Simulation summary

With HSE06@PBE, we obtain for HfPtS4 in P2/m a calculated band-gap energy of 1.34 eV.